Simulation summary

DD-PBE0 on HSE06 geometries run on bixbyite In₂O₃ [Ia-3], In vacancy defect, charge -2, spin 1/2, on the In site with 6 O at a mean 2.19 Å, about C1 symmetry, nucleus: In with 6 O at 2.15 to 2.20 Å, 2.2 Å from the atom with the most spin (remark: this charge is never the stable one; the isotropic part lacks core polarization) finished: isotropic hyperfine coupling constant a_iso for ¹¹⁵In = -160 MHz, ¹¹⁵In anisotropic HF coupling A_aniso (A∥ = A_iso + 2A_aniso) = -0.72 MHz
PBEsol on HSE06 geometries run on InGaZnO₄ [P2/m], complex formed by a native O interstitial and a substitutional Mg impurity at the Zn site, Ga and Zn ordered in rows, charge +1, spin 1/2, about Cs symmetry, nucleus: In with 5 O at 2.07 to 2.20 Å, 2.59 Å from the atom with the most spin (remark: the isotropic part lacks core polarization) finished: isotropic hyperfine coupling constant a_iso for ¹¹⁵In = -6.62 MHz, ¹¹⁵In anisotropic HF coupling A_aniso (A∥ = A_iso + 2A_aniso) = -0.39 MHz